DFT results

crystalline Zr₃MoN₄/zirconia, with 2 O/nm² at the interface was studied in DFT-r2SCAN (remark: a learned potential made the glass; this method failed its lab check), where its effective work function (EWF) equals 3.932 eV.